{"formula": "NH2- and NH-covered beta-phase Si3N4(0001) (6.0 and 6.0 per nm², respectively)", "case": "N atom (in C6H18N3Zr; bonded to 2 C and Zr; one of 2 alike) of the adsorbed product of the step N-Zr(NEtMe)3* + NH3 → N-Zr(NH2)(NEtMe)2* + HNEtMe (earlier: Zr(NEtMe)4 binds at N-H and loses NEtMe as HNEtMe), coverage = 0.67/nm2", "xc": "r2SCAN ΔSCF on r2SCAN+rVV10 geometries", "remark": "its lab check passed, but had no case like this; the product may have lower forms", "N 1s binding energy (referenced to the vacuum level of the adsorbate-free surface, calibrated to one measured line) [eV]": 401.05, "N 1s core-level shift with respect to the substrate line [eV]": 0.63, "initial-state component of the N 1s binding energy shift with respect to the substrate line [eV]": 0.41, "final-state (screening) contribution to the N 1s binding energy shift from the substrate line [eV]": 0.22}